Calculated properties

## a single Cu adatom on two layers of pseudomorphic Ta on Mo(110)
r2SCAN+rVV10 results
remark: this method missed its lab check on metal adatoms; the added element's arrangement is assumed
adsorption energy from the free atom (negative if bound): -4.114 eV

## a single Ir adatom on Ni(111)
RPBE results
remark: the same calculation in r2SCAN+rVV10 missed its lab check on metal adatoms
adsorption energy from the free atom (negative if bound): -4.507 eV